Simulation summary

At the r2SCAN level, ZrMnCo₄ZnSn in P4/mmm, tetragonal shows a rigidity modulus of 80 GPa and a Young modulus of 199 GPa.
According to r2SCAN+U, Li₃VO₄ in I-42m, tetragonal has a rigidity modulus of 39.1 GPa and a Young modulus of 99.1 GPa.
According to r2SCAN+rVV10, ZnTe in Cmcm has a rigidity modulus of 23 GPa and a Young modulus of 57 GPa. When ZnTe (F-43m) is measured, the shear modulus is 23.5 GPa and the Young's modulus is 61.1 GPa.
At the r2SCAN level, Nb₈InSb in R-3m, rhombohedral shows a rigidity modulus of 50 GPa and a Young modulus of 136 GPa.
According to r2SCAN, TiTa₅B₁₂ in R-3m, rhombohedral has a rigidity modulus of 227 GPa and a Young modulus of 547 GPa.
At the r2SCAN level, Ni₁₀Si₃O₁₆ in R-3m, rhombohedral shows a rigidity modulus of 104 GPa and a Young modulus of 267 GPa.
At the r2SCAN+U level, Ca₂CuTaO₆ in P2₁/c, monoclinic shows a rigidity modulus of 90 GPa and a Young modulus of 229 GPa.
At the r2SCAN level, Co₇Ni₈Ga in Pmm2, orthorhombic shows a rigidity modulus of 85 GPa and a Young modulus of 224 GPa.